Y3CoNi3 [C2/m] was studied in r²SCAN, where its average QTAIM charge of Y equals 1.56 e, its average QTAIM charge of Co equals -0.81 e and its average QTAIM charge of Ni equals -1.29 e.
Li3Fe2GaO6 [P-3m1] was studied in r2SCAN+U, where its average QTAIM charge of Li equals 0.90 e, its average QTAIM charge of Fe equals 1.87 e, its average QTAIM charge of Ga equals 1.95 e and its average QTAIM charge of O equals -1.40 e.
SrLaAgTe3 [P21/m] was studied in r2SCAN+rVV10, where its average QTAIM charge of Ag equals 0.03 e, its average QTAIM charge of Sr equals 1.50 e, its average QTAIM charge of La equals 1.73 e and its average QTAIM charge of Te equals -1.09 e.
MnNi3Cu [C2] was studied in r²SCAN, where its average QTAIM charge of Mn equals 0.64 e, its average QTAIM charge of Ni equals -0.17 e and its average QTAIM charge of Cu equals -0.12 e.
Within r2SCAN+rVV10, niobium oxide dibromide (NbOBr2) [C2] is found to have an average QTAIM charge of Nb of 2.14 e, an average QTAIM charge of O of -1.12 e and an average QTAIM charge of Br of -0.51 e.
LiSAF (LiSrAlF6) [P2_1/c] was studied in r²SCAN, where its average QTAIM charge of Li equals 0.92 e, its average QTAIM charge of Sr equals 1.76 e, its average QTAIM charge of Al equals 2.63 e and its average QTAIM charge of F equals -0.89 e.
Ca4AlTi3Si4O19F [P-1] was studied in r²SCAN, where its average QTAIM charge of Ca equals 1.64 e, its average QTAIM charge of Al equals 2.62 e, its average QTAIM charge of Ti equals 2.40 e, its average QTAIM charge of Si equals 3.31 e, its average QTAIM charge of O equals -1.51 e and its average QTAIM charge of F equals -0.91 e.
Ni2Rh9Pt [P4/mmm] was studied in r²SCAN, where its average QTAIM charge of Ni equals 0.27 e, its average QTAIM charge of Rh equals -0.03 e and its average QTAIM charge of Pt equals -0.30 e.